DFT results

Q: What does r2SCAN give for FrInO2 in I-42d?
A: The electron effective mass is 0.28 m_e.

Task: estimate the PBEsol result for RbNaI<sub>2</sub>O<sub>6</sub> in #6.
Answer: electron effective mass 0.41 m_e

Q: What does r2SCAN give for La<sub>2</sub>Pb<sub>2</sub>S<sub>3</sub>OCl<sub>2</sub> in #6?
A: The electron effective mass is 0.45 m_e.

Q: What does PBEsol give for SiPtO4 in P2/m?
A: The electron effective mass is 1.04 m_e.

Q: What does r2SCAN give for Sc<sub>5</sub>InN<sub>6</sub> in #10?
A: The electron effective mass is 0.32 m_e.

Q: What does PBEsol give for CsNaCdSnS4 in I-4?
A: The electron effective mass is 0.28 m_e.

Task: estimate the PBEsol result for Na<sub>2</sub>AgF<sub>3</sub> in #71.
Answer: electron effective mass 0.53 m_e

Task: estimate the PBEsol result for Ca<sub>4</sub>Zr<sub>3</sub>O<sub>10</sub> in #139.
Answer: electron effective mass 0.53 m_e

Task: estimate the SOGGA11 result for Cs2CoS2F in P-3m1.
Answer: electron effective mass 1.24 m_e

Task: estimate the r²SCAN+SOC result for Na<sub>3</sub>La<sub>3</sub>S<sub>3</sub>Te<sub>2</sub>Se in #8 (remark: doubtful).
Answer: electron effective mass 0.65 m_e

Q: What does TM give for YPdP in #216?
A: The electron effective mass is 0.42 m_e.

Q: What does LDA give for GaAl4N5 in I-4 (remark: doubtful)?
A: The electron effective mass is 0.37 m_e.

Q: What does PBEsol give for Ba<sub>2</sub>AlGa<sub>3</sub>Te<sub>8</sub> in #111?
A: The electron effective mass is 0.23 m_e.

Task: estimate the r2SCAN result for ordered AlP<sub>0.8</sub>Sb<sub>0.2</sub> in #8 (remark: doubtful).
Answer: electron effective mass 0.33 m_e

Task: estimate the r2SCAN result for ZnTiF<sub>6</sub> in #12 (remark: doubtful).
Answer: electron effective mass 5.88 m_e

Q: What does r2SCAN give for Ca<sub>6</sub>ZrSe<sub>8</sub> in #225?
A: The electron effective mass is 0.68 m_e.

Q: What does EV93 give for Ga<sub>6</sub>P<sub>3</sub>As<sub>2</sub>Sb in #25?
A: The electron effective mass is 0.11 m_e.

Q: What does rVV10 give for Ga<sub>2</sub>AlTe<sub>3</sub> in #12?
A: The electron effective mass is 0.21 m_e.

Q: What does r²SCAN+rVV10 give for ordered Hg<sub>0.5</sub>Zn<sub>0.5</sub>S in #33?
A: The electron effective mass is 0.12 m_e.

Task: estimate the PBEsol result for half-Heusler TiIrAs (remark: doubtful).
Answer: electron effective mass 0.25 m_e

Task: estimate the PBEsol result for Sn2Hg2ZnS5 in R3m (remark: doubtful: the gap is so narrow that the bands may be inverted).
Answer: electron effective mass 0.85 m_e

Q: What does HSE06 give for Hf<sub>2</sub>SnPtS<sub>8</sub> in #12?
A: The electron effective mass is 0.42 m_e.

Task: estimate the mTASK result for ZnCd<sub>3</sub>Se<sub>2</sub>Te<sub>2</sub> in #35.
Answer: electron effective mass 0.15 m_e

Q: What does HSE06 give for CdMg<sub>2</sub>S<sub>2</sub>Se in #160?
A: The electron effective mass is 0.21 m_e.

Task: estimate the vdW-DF2 result for Cs<sub>2</sub>NaLiZn<sub>2</sub>Se<sub>4</sub> in #21.
Answer: electron effective mass 0.19 m_e

Q: What does PBEsol give for Pb<sub>3</sub>ZnSe<sub>4</sub> in #121 (remark: doubtful)?
A: The electron effective mass is 0.58 m_e.

Q: What does TASK give for BaSrLa4Zn2O10 in I422?
A: The electron effective mass is 0.94 m_e.

Task: estimate the r2SCAN result for MgCdC2N4 in R-3m (1 + 1 superlattice).
Answer: electron effective mass 0.88 m_e

Q: What does r²SCAN+rVV10 give for MgTl2SnS4 in I-42m?
A: The electron effective mass is 0.35 m_e.

Task: estimate the AM05 result for InAl<sub>2</sub>P<sub>2</sub>Sb in #8 (remark: doubtful).
Answer: electron effective mass 0.36 m_e

Q: What does r2SCAN give for HfZrSnS<sub>6</sub> in #149?
A: The electron effective mass is 0.54 m_e.

Q: What does PBEsol give for NaKH2 in R3m (remark: doubtful)?
A: The electron effective mass is 0.48 m_e.